At the r2SCAN level, IrSbAs(001) surface (space group P21/c, no. 14) (5.9 Å thick) shows an average nearest-neighbor distance of 2.444 Å, a vertical distance between the film's topmost and bottommost nuclei of 4.014 Å and a closest atom–atom distance of 2.349 Å.
According to r2SCAN, a neutral Fe vacancy in FeAl2 (space group Fddd, no. 70) (48-atom simulation cell) has an average displacement of first-nearest-neighbor atoms away from the defect site of 0.000 Å and a maximum atomic displacement in the host lattice of 0.117 Å.
According to r2SCAN, substitutional Te on the P site (next to 3 Nb and 3 Ta) in TaNbMoP3 (space group P3m1, no. 156) (1 out of 12) has an electronic DOS in a window of about ±0.4 eV centered on the Fermi energy of 0.371 states/eV per atom.
According to r2SCAN, Sr2NiCuP2(11-20) surface (space group P-6m2, no. 187) (4.0 Å thick) has an electronic DOS in a window of about ±0.2 eV centered on the Fermi energy of 0.586 states/eV per atom.
According to PBEsol, La4N2O(11-20) surface (space group R-3m, no. 166) (5.4 Å thick) has a vacuum work function of 2.47 eV.
According to HSE06, Sc5CuSe5S3 (space group Cm, no. 8) (remark: doubtful: the result may have an error that comes from the set-up or the analysis) has a CBM effective mass of 0.59 mₑ.
According to PBEsol, Hf2ZrNi(001) surface (space group Pnma, no. 62) (8.6 Å thick) has a surface energy per unit area of 2.06 J/m2.
According to BEEF-vdW, Ti3MoRu2(110) surface (space group P4/mmm, no. 123) (8.7 Å thick) has a vacuum work function of 4.57 eV.
At the HSE06 level, BaAgZn2(11-20) surface (space group R3m, no. 160) (9.0 Å thick) (remark: doubtful: it includes the strain energy of another functional's geometry) shows a surface energy per unit area of 0.65 J/m2.
According to r2SCAN, PbSnTe2(11-20) surface (space group R3m, no. 160) (4.4 Å thick) has a surface energy per unit area of 0.23 J/m2.
According to PBEsol, CaMgCu(110) surface (space group P21/c, no. 14) (8.3 Å thick) has a surface energy per unit area of 0.92 J/m2.
According to HSE06, substitutional Cd on the Ti site (site 2 of 2) in TiAl3 (space group I4/mmm, no. 139) (12.5% Cd doping) has an electronic DOS in a window of about ±0.4 eV centered on the Fermi energy of 0.260 states/eV per atom.
At the LDA level, Rh5Pd(110) surface (space group P4/mmm, no. 123) (7.6 Å thick) shows an electronic DOS in a window of about ±0.2 eV centered on the Fermi energy of 1.850 states/eV per atom.
According to SevenNet-l3i5 (machine-learned potential), SrMgPdAg(11-20) surface (space group R3m, no. 160) (11.5 Å thick) has a surface energy per unit area of 0.55 J/m2.
At the r2SCAN level, a neutral Ni vacancy in CaNi4Al8 (space group C2/m, no. 12) (26-atom cell, μ_i = μ_i(pure element)) shows a formation energy of 2.30 eV.
According to PBEsol, SrPdTe(110) surface (space group I41md, no. 109) (18.8 Å thick) has a calculated smallest direct gap of 0.427 eV.
According to r2SCAN, the (001) surface of MgScNi (space group Cmcm) (3.8 Å film) has an average nearest-neighbor distance of 2.505 Å, a vertical distance between the film's topmost and bottommost nuclei of 1.845 Å and a closest atom–atom distance of 2.467 Å.
At the r²SCAN+rVV10 level, substitutional Se on the Cl site (site 2 of 2) in NiCl2 (space group P63mc, no. 186) (1 out of 16) shows a substitutional energy of 2.25 eV.
According to rVV10, neutral interstitial Li in MgCuSb (space group Cmc21, no. 36) (24-atom simulation cell) has an electronic DOS in a window of about ±0.4 eV centered on the Fermi energy of 0.217 states/eV per atom.
At the r2SCAN level, Fe4GaAl5(110) surface (space group P4/mmm, no. 123) (4.1 Å thick) shows a total magnetic moment per atom of 0.95 Bohr magnetons per atom.
At the PBEsol level, the (11-20) surface of ilmenite-type ZnSiO3 (space group R-3) (4.8 Å film) shows a conduction band minimum below the vacuum level of 4.14 eV.
According to r2SCAN, substitutional Sn on the Mg site in MgCu3Ga2 (space group P63/mmc, no. 194) (1 out of 6) has a unit-cell edge length a of 4.114 Å, a lattice constant c of 11.82 Å, a ⟨d_NN⟩ (dopant site, 14-fold coordination) of 2.953 Å and a relative change in volume per atom of 2.055 %.
According to MACE-MPA-0+D3(BJ) (machine-learned potential), the neutral Se self-interstitial in ZrSe2Br2 (space group C2/m, no. 12) (30-atom cell, μ_i = μ_i(pure element)) has a formation energy of 0.54 eV.
According to LDA, Pd2Au3Sn2(100) surface (space group C2/m, no. 12) (9.2 Å thick) has a vacuum work function of 4.77 eV.